Calculated properties

Calculations on an O atom (bonded to 3 In and 2 Ga; 3.25 Å from the defect) at an O vacancy holding one H (charge +1; as H on metal; the missing O was bonded to 2 In, 1 Ga and 1 Zn; nearest metals Ga at 2.0 Å, In at 2.3 Å, Zn at 2.3 Å, In at 2.4 Å and Zn at 3.3 Å) in amorphous InGaZnO4 with HSE06 on r2SCAN geometries (remark: such values missed their lab check; a learned potential made the glass; the sign means little, as η is near 1) yield a ¹⁷O NMR quadrupolar coupling parameter C_Q of -2.80 MHz.